formula	symmetry	method	remark	formation energy from the elements [eV/atom]
Cu2GaAlSe3S	P1	DFT-PBEsol	-	-0.58
ordered SrSe0.5Te0.5	P4/mmm	DFT (LDA)	doubtful: it includes the strain energy of another functional's geometry	-1.88
Ba3HfTi2P6	C2/m	optB88-vdW	-	-1.15
AcAg2BS4	I222	hybrid DFT (HSE06)	doubtful	-1.00
MgCuCd2Se4	I-42m	DFT-PBEsol	-	-0.55
Pd3TeSe5	R3	DFT-PBEsol	-	-0.34
TiSn3C4	P3m1	DFT (LDA)	-	0.60
RhPt4Al5	P4/mmm	LAK	-	-0.97